{"formula": "BaSrMnCu2As2O2", "sg": "I4mm", "xc": "DFT (r2SCAN)", "5p orbital population per Ba atom (occupied states)": 5.9, "occupied Ba 5p band center relative to the Fermi level [eV]": -12.99, "3d orbital population per Mn atom (occupied states)": 5.2, "occupied Mn 3d band center relative to the Fermi level [eV]": -3.57, "3d orbital population per Cu atom (occupied states)": 9.7, "occupied Cu 3d band center relative to the Fermi level [eV]": -3.00}
{"formula": "La2CuInSe4", "sg": "Cmcm", "xc": "r2SCAN+rVV10", "volume per atom [Å³ per atom]": 28}
{"formula": "Sr4Rh2Ga3", "sg": "C2/m", "xc": "DFT (r2SCAN)", "L* (CIELAB colour)": 74, "colour parameter a*": 5, "b* coordinate in CIELAB colour space": 6, "C* value in CIELAB color space": 8}
{"formula": "YZnGa5", "sg": "P4/mmm", "xc": "DFT (r2SCAN)", "volume per atom [Å³ per atom]": 19}